First-principles data

Task: estimate the PET-MAD-S 1.6 (machine-learned potential) result for In3B2AsSb4 in R3m.
Answer: second-order elastic constant C44 24.44 GPa, Hill-averaged Poisson ratio 0.284, Vickers hardness predicted by an empirical model 4.124 GPa, longitudinal wave velocity of the polycrystalline aggregate 3.935 km s⁻¹, polycrystalline transverse sound velocity 2.163 km s⁻¹ and Θ_D (elastic) 241.1 K

Task: estimate the HSE06 result for Cu₂SiS₂Te in Imm2, no. 44.
Answer: V/N 20.5 Å³ per atom